Ag₈Te₃Se (space group P1, triclinic) was studied in r²SCAN, where its energy above the convex hull equals 25 meV per atom, its atomization energy per atom equals 2.78 eV/atom, its crystallographic density Dx equals 7.84 g cm⁻³ and its E_form (SOC) equals -0.080 eV/atom.

Within r²SCAN, Ir₂RhFe₅ (space group I4/mmm, tetragonal) is found to have a magnitude of the Rh spin magnetic moment with spin-orbit coupling of 1.11 Bohr magnetons, a magnitude of the Ir spin magnetic moment with spin-orbit coupling of 0.89 Bohr magnetons and a total spin moment (SOC included) of 18.45 μB per formula unit.

Within r²SCAN+U, IrCrSbO₆ (space group P4₂nm, tetragonal) is found to have a magnitude of e²qQ/h at the Sb site of 98.1 MHz and a highest zero-field quadrupole resonance frequency of the Sb nuclei of 29.2 MHz.

Within r²SCAN, CuMg₁₁Y (space group C2/m, monoclinic) is found to have a closest Mg–Cu contact distance of 2.79 angstrom, a NN Mg–Mg separation of 2.84 angstrom and a closest Y–Mg contact distance of 3.51 angstrom.

PaBaCs₂Se₄ (space group P2/m, monoclinic) was studied in r²SCAN+rVV10, where its magnitude of the Pa spin magnetic moment with spin-orbit coupling equals 0.90 Bohr magnetons.

AlPtNi₂ (space group I4̄m2, tetragonal) was studied in r²SCAN, where its crystallographic density Dx equals 11.4 g cm⁻³.

Ru₂LaGe₂ (space group I4/mmm, tetragonal) was studied in r²SCAN, where its n(La 5d) per atom summed over filled states equals 2.0, its DOS-weighted average of E − EF over occupied La 5d states equals -2.67 eV, its n(La 4f) per atom summed over filled states equals 0.2, its DOS-weighted average of E − EF over occupied La 4f states equals -1.84 eV, its n(Ru 4d) per atom summed over filled states equals 7.5 and its DOS-weighted average of E − EF over occupied Ru 4d states equals -2.21 eV.

Within r²SCAN+rVV10, InMgCuTe₃ (space group Cm, monoclinic) is found to have a n(Cu 3d) per atom summed over filled states of 9.9, a centroid of the occupied Cu 3d PDOS (E_VBM = 0) of -1.92 eV, a n(In 5s) per atom summed over filled states of 1.1, a centroid of the occupied In 5s PDOS (E_VBM = 0) of -6.46 eV, a n(In 5p) per atom summed over filled states of 1.7 and a n(Te 5s) per atom summed over filled states of 1.8.

CaSbAsO6 (space group P-31c) was studied in r²SCAN shifted to the HSE06 gap, where its static refractive index n(0) equals 1.81, its electronic dielectric constant equals 3.29, its refractive index n (λ = 589 nm) equals 1.84, its optical anisotropy Δn in the long-wavelength limit equals 0.065, its birefringence Δn at 589 nm equals 0.069 and its Abbe number Vd equals 51.

MnBiSrSbO₆ (space group Pc, monoclinic) was studied in r²SCAN+U, where its computed Eg (direct) equals 2.97 eV and its computed Eg (with SOC) equals 2.47 eV.

Within r²SCAN, GaHf₄C₃ (space group P6₃/mmc, hexagonal) is found to have a R at λ = 450 nm of 44 %, a R at λ = 550 nm of 50 %, a R at λ = 633 nm of 54 % and a R at λ = 650 nm of 53 %.

Within r²SCAN, Pt₄MoTi₅ (space group P4/mmm, tetragonal) is found to have an enthalpy of formation of -0.79 eV/atom.

Within r²SCAN, VTiCrTe₄ (space group Cm, monoclinic) is found to have a Cr 3d partial density of states at the Fermi level per eV per Cr atom of 0.27, a Ti 3d partial density of states at the Fermi level per eV per Ti atom of 0.87, a V 3d partial density of states at the Fermi level per eV per V atom of 0.24, a Te 5s partial density of states at the Fermi level per eV per Te atom of 0.008 and a Te 5p partial density of states at the Fermi level per eV per Te atom of 0.073.

Be₄IrCr (space group F4̄3m, cubic) was studied in r²SCAN, where its CIELAB lightness L* equals 75, its a* (CIELAB colour) equals -3, its b* equals 3 and its CIE 1976 a,b chroma equals 4.

Within r²SCAN, Bi₂Pt₇PdSb₂ (space group I4/mmm, tetragonal) is found to have a n(Pd 4d) per atom summed over filled states of 9.2, a DOS-weighted average of E − EF over occupied Pd 4d states of -2.63 eV, a n(Pt 5d) per atom summed over filled states of 9.0, a DOS-weighted average of E − EF over occupied Pt 5d states of -3.33 eV, a n(Bi 6s) per atom summed over filled states of 1.9 and a DOS-weighted average of E − EF over occupied Bi 6s states of -11.07 eV.

Within r²SCAN, CaCu2Si2 (space group I4/mmm) is found to have a real permittivity ε′ at 633 nm of -1.6 and an imaginary relative permittivity (2nk) at 633 nm of 7.5.

ZnScInS3 (space group Cmcm) was studied in r²SCAN, where its mean Zn Bader volume equals 12.0 Å³, its mean Sc Bader volume equals 10.2 Å³, its mean In Bader volume equals 27.8 Å³ and its mean S Bader volume equals 28.0 Å³.

Cr₂CuO₆ (space group P1̄, triclinic) was studied in r²SCAN+U, where its mean Cu Bader volume equals 9.9 Å³, its mean Cr Bader volume equals 7.1 Å³ and its mean O Bader volume equals 14.2 Å³.

PbRb₂I₂Br₂ (space group I4/mmm, tetragonal) was studied in r²SCAN+rVV10, where its n(Rb 4p) per atom summed over filled states equals 6.0, its centroid of the occupied Rb 4p PDOS (E_VBM = 0) equals -10.71 eV, its n(Pb 6s) per atom summed over filled states equals 2.0, its centroid of the occupied Pb 6s PDOS (E_VBM = 0) equals -6.92 eV, its n(Pb 6p) per atom summed over filled states equals 1.5 and its n(I 5p) per atom summed over filled states equals 5.6.

Within r²SCAN, WVTa₃ (space group C2/m, monoclinic) is found to have a vanadium electric field gradient (Vzz) of 0.75 ×10²¹ V/m², a V quadrupolar asymmetry parameter ηQ of 0.12, a magnitude of e²qQ/h at the V site of 0.946 MHz, a highest zero-field quadrupole resonance frequency of the V nuclei of 0.202 MHz, a tungsten electric field gradient (Vzz) of -0.68 ×10²¹ V/m² and a W quadrupolar asymmetry parameter ηQ of 0.52.

GaZn₁₆Mg₂ (space group R3m, rhombohedral) was studied in r²SCAN, where its absorption cross section per unit volume of a small sphere in water from 400 to 700 nm equals 5.9 μm²/μm³ and its absorption cross section per unit volume of a small sphere in water from 700 to 1350 nm equals 2.1 μm²/μm³.

Within r²SCAN+U, Ba2NiF6 (space group Cmce) is found to have an energy above the convex hull of 113 meV per atom and a crystallographic density Dx of 4.68 g cm⁻³.

C12H7ClFN3 (space group P-1) was studied in r²SCAN+rVV10, where its n(C 2p) per atom summed over filled states equals 2.7, its centroid of the occupied C 2p PDOS (E_VBM = 0) equals -5.32 eV, its n(H 1s) per atom summed over filled states equals 0.7, its centroid of the occupied H 1s PDOS (E_VBM = 0) equals -6.43 eV, its n(N 2p) per atom summed over filled states equals 3.4 and its centroid of the occupied N 2p PDOS (E_VBM = 0) equals -4.98 eV.

Sr₂OBr₂ (space group Ibam, orthorhombic) was studied in r²SCAN+rVV10, where its me*[010] equals 0.32 m_e, its effective electron mass in the c direction equals 0.39 m_e and its electron effective mass along the a axis equals 0.40 m_e.